Computed values

NaHg [Pm-3m, cubic] by WC (remark: doubtful: it includes the strain energy of another functional's geometry) -> total energy with respect to the Cmcm structure 16.32 meV per atom